Q: What does r²SCAN give for Mn2Pd5Pb (space group C2/m)?
A: The D_calc is 11.06 g/cm^3, the energy above the lowest-energy combination of other phases is 26 meV atom⁻¹, the cohesive energy E_c is 4.13 eV/atom and the density of states at the Fermi energy is 0.19 per eV per atom.